DFT results

- orthorhombic Fe2WO6 (Pnnm, orthorhombic): HSE06 hybrid DFT largest absolute integrated magnetization in any Fe atomic sphere 3.97 μ_B
- monoclinic TiVMo4 (C2/m, monoclinic): r2SCAN meta-GGA Vzz(Ti) 0.45 ×10²¹ V/m², Ti quadrupolar asymmetry parameter ηQ 0.16, modulus of the titanium nuclear quadrupole coupling e²Qq/h 2.70 MHz, highest-frequency Ti NQR line 0.576 MHz, Vzz(V) -0.46 ×10²¹ V/m², V quadrupolar asymmetry parameter ηQ 0.61